First-principles data

An O atom (in C5H7O2; bonded to C, and to Y of the surface; accepting an H bond from O) of reacted acetylacetone (enol) (split into C5H7O2 (on Y) and H (on O)) on surface-hydroxylated bixbyite-structured Y2O3(111) bearing 3.1 bridge-bonded OH per nm² (coverage = 0.52/nm2) was studied in PBEsol ΔSCF on r²SCAN+rVV10 geometries (remark: not checked against measurements; other products may be lower), where its O 1s binding energy shift relative to O bonded to C in gas-phase acetylacetone equals -1.53 eV.
Mo at the Zn position in zinc-blende ZnS (space group F-43m, #216) was studied in DD-RSH-CAM, where its highest stable charge q equals 2 e and its lowest stable charge state equals -1 e.